CuBO₂ in I-42d, No. 122; r²SCAN; refractive indices for light polarised (across c): 2.074; refractive indices for light polarised (along c): 2.087
MgAl4S7 in Pmn21; r²SCAN; refractive indices for light polarised (along a): 2.061; refractive indices for light polarised (along b): 2.009; refractive indices for light polarised (along c): 1.995
C₄H₁₂AgNS₅ in Cc, No. 9; r²SCAN; refractive indices for light polarised (at θ = 66° from z and φ = 0° from x): 1.756; refractive indices for light polarised (along b): 1.812; refractive indices for light polarised (at θ = 24° from z and φ = 180° from x): 2.028
Pb₃SnTe₄ in Pmn2₁, No. 31; r²SCAN and r²SCAN+rVV10; refractive indices for light polarised (along a): 3.093; refractive indices for light polarised (along b): 3.617; refractive indices for light polarised (along c): 4.555
CaAs₂S₄ in P1, No. 1; r²SCAN; refractive indices for light polarised (at θ = 81° from z and φ = 82° from x): 2.329; refractive indices for light polarised (at θ = 19° from z and φ = −160° from x): 2.730; refractive indices for light polarised (at θ = 73° from z and φ = −11° from x): 2.980
BaAg₂SiSe₂S₂ in C2, No. 5; r²SCAN; refractive indices for light polarised (along b): 2.383; refractive indices for light polarised (at θ = 53° from z and φ = 0° from x): 2.495; refractive indices for light polarised (at θ = 37° from z and φ = 180° from x): 2.568
kuksite (Pb₃Zn₃(TeO₆)(PO₄)₂); r²SCAN; refractive indices for light polarised (across c): 1.932; refractive indices for light polarised (along c): 1.913 [experiment: Pb3Zn3(TeO6)(PO4)2 (kuksite, Cmmm): refractive index 1.971 (at 589 nm, least principal value)]
Zn₃GaAlSe₆ in R3, No. 146; r²SCAN; refractive indices for light polarised (across c): 2.463; refractive indices for light polarised (along c): 2.497
InSbSe in Cm; r²SCAN; refractive indices for light polarised (at θ = 29° from z and φ = 180° from x): 2.605; refractive indices for light polarised (at θ = 61° from z and φ = 0° from x): 2.728; refractive indices for light polarised (along b): 2.977
kalsilite KAlSiO₄ in P31c, No. 159; r²SCAN; refractive indices for light polarised (across c): 1.537; refractive indices for light polarised (along c): 1.534 [experiment: KAlSiO4 (kalsilite, P63): refractive index 1.539 (at 589 nm, in the basal plane, natural crystal, about 95% K end-member), refractive index 1.537 (at 589 nm, along c, natural mineral, 2.1% Na2O, 1.6% Fe2O3)]
wurtzite-kesterite Cu₂ZnSiS₄; r²SCAN; refractive indices for light polarised (along b): 2.578; refractive indices for light polarised (at θ = 3° from z and φ = 0° from x): 2.582; refractive indices for light polarised (at θ = 87° from z and φ = 180° from x): 2.630
Tl₃SbS₃ in R3m, No. 160; r²SCAN; refractive indices for light polarised (across c): 3.090; refractive indices for light polarised (along c): 2.860
Li₂SiF₆ in P321, No. 150; r²SCAN; refractive indices for light polarised (across c): 1.392; refractive indices for light polarised (along c): 1.384
Ca2LaTaN4 in Pmn21; r²SCAN; refractive indices for light polarised (along a): 2.370; refractive indices for light polarised (along b): 2.245; refractive indices for light polarised (along c): 2.338
Ba₂Ag₂TeSeF₂ in P4mm, No. 99; r²SCAN; refractive indices for light polarised (across c): 2.411; refractive indices for light polarised (along c): 2.120
Cd2TeS in P-4m2; r²SCAN and r²SCAN+rVV10; refractive indices for light polarised (across c): 2.587; refractive indices for light polarised (along c): 2.573
ordered Cd₀.₅Zn₀.₅Se in P-4m2, No. 115; r²SCAN and r²SCAN+rVV10; refractive indices for light polarised (across c): 2.546; refractive indices for light polarised (along c): 2.555
V₂O₅ in Fdd2, No. 43; r²SCAN; refractive indices for light polarised (along a): 1.827; refractive indices for light polarised (along b): 1.879; refractive indices for light polarised (along c): 1.581 [experiment: V2O5 (Pmmn): refractive index 2.42]
Mg₂TiO₄ in P4₁22, No. 91; r²SCAN; refractive indices for light polarised (across c): 1.938; refractive indices for light polarised (along c): 1.965 [experiment: Mg2TiO4 (cubic, Fd-3m): refractive index 1.959 (at 589 nm)]
Ca4Al2(CO3)(OH)12·5H2O in P1; r²SCAN and r²SCAN+rVV10; refractive indices for light polarised (at θ = 65° from z and φ = 101° from x): 1.560; refractive indices for light polarised (at θ = 29° from z and φ = −48° from x): 1.589; refractive indices for light polarised (at θ = 77° from z and φ = −163° from x): 1.592
YInWO₆ in P4₂nm, No. 102; r²SCAN; refractive indices for light polarised (across c): 2.135; refractive indices for light polarised (along c): 2.220
InAl₂As₃ in Cc, No. 9; r²SCAN and r²SCAN+rVV10; refractive indices for light polarised (at θ = 39° from z and φ = 180° from x): 3.021; refractive indices for light polarised (along b): 3.035; refractive indices for light polarised (at θ = 51° from z and φ = 0° from x): 3.046
BaGa₂O₄ in Ama2, No. 40; r²SCAN; refractive indices for light polarised (along a): 1.783; refractive indices for light polarised (along b): 1.809; refractive indices for light polarised (along c): 1.796
chalcopyrite BeGeAs₂; r²SCAN; refractive indices for light polarised (across c): 3.348; refractive indices for light polarised (along c): 3.327